Simulation summary

Within MACE-MPA-0+D3(BJ) (machine-learned potential), ordered Sn<sub>0.5</sub>Si<sub>0.5</sub>O<sub>2</sub> [#65] is found to have a volume per atom of 10 Å³/atom.
Within MACE-MPA-0 (machine-learned potential), the (101) face of bismuth oxytelluride (Bi<sub>2</sub>O<sub>2</sub>Te) [#139] (d<sub>slab</sub> = 7.6 Å) is found to have a surface energy per unit area of 0.4 J m⁻².